Calculated properties

- clean Mo(110), surface Mo atom (bonded to 10 Mo, and to Hf of the adsorbate; level with the adsorbate-free surface's top heavy atom; one of 2 alike) beside intact adsorbed HfCp(NMe2)3, coverage = 0.89/nm2: r2SCAN+rVV10 (remark: partly dissociated, with a bond stretched by over 18%) smallest bond length d(Mo–Mo) 2.63 Å, max. Mo-Mo bond distance 3.19 Å, Mo–Hf(ads) bond length 3.03 Å